DFT results

a tetragonal AgMg2(001) slab [I4/mmm] was studied in r2SCAN meta-GGA, where its surface formation energy equals 0.78 J m-2.
Within r²SCAN+rVV10, tetragonal AuW2Hf [P4/nmm] is found to have a ΔE_f of -0.23 eV/atom.
Within r²SCAN+rVV10, tetragonal GaZn2AgS4 [I-4] is found to have a ΔE_f of -0.78 eV/atom.
Within r2SCAN meta-GGA, Fe3Pd2CuSb3 [Cm] is found to have a highest magnetic moment on any atom of 3.38 μB, a net magnetization of 0.00 T, a Fermi-level spin polarization magnitude of 0.0 % and an energy by which FM order is favored over the best competing order of -61 meV per magnetic atom.
Within r2SCAN meta-GGA, YMgGeH [P-6m2] is found to have a ΔE_f of -0.60 eV/atom.
Within r2SCAN meta-GGA, hexagonal Cd3Cu [P6_3/mmc] is found to have a cell volume per atom of 18.3 Å³ per atom.
cubic SnTh3B [Pm-3m] was studied in r²SCAN+rVV10, where its calculated band-gap energy equals 0.00 eV.
Within r2SCAN meta-GGA, UZrSi [P4/nmm] is found to have a net spin moment of 0.25 μB/atom.
Within PBE activation and segregation energies in a Korhonen-type stress, solute and void model, Cu with 0.17% Nb, 60 nm grains and Σ5(310) boundaries is found to have a log10 hours to failure of 6.19.
Within r²SCAN, with polar phonons by Feynman's polaron, RbIO3 [I-43m] is found to have an effective mass of the large electron polaron of 1.281 m_e and a hole large-polaron effective mass of 0.900 m_e.
Within r2SCAN meta-GGA, alpha-quartz-type boron arsenate is found to have a ΔE_f of -1.79 eV/atom.
LaB2N3 [C2221] was studied in r²SCAN+rVV10, where its cell volume per atom equals 11.2 Å³ per atom.
Within r²SCAN+rVV10, an orthorhombic PdSr2O3(001) slab [Immm] is found to have an E_vac − E_VBM of 3.01 eV.
Within r2SCAN meta-GGA, a monoclinic Rh3LaB2(001) slab [C2/m] is found to have a surface formation energy of 1.36 J m-2.
Within G0W0 from r²SCAN, orthorhombic BaLiSb [Pnma] (start: r²SCAN) is found to have a minimum direct band gap E_g (G0W0 on r2SCAN) of 1.35 eV and a difference between the direct and fundamental band gaps (G0W0 from r2SCAN) of 0.00 eV.
a cubic perovskite PaRbO3(210) slab was studied in r²SCAN+rVV10, where its surface formation energy equals 1.31 J m-2.